{"compound": "BaPdZnSi2", "space_group": "I-4m2", "method": "r2SCAN", "field gradient Vzz (Si) [×10²¹ V/m²]": 2.00, "field gradient's asymmetry (Si)": 0.11}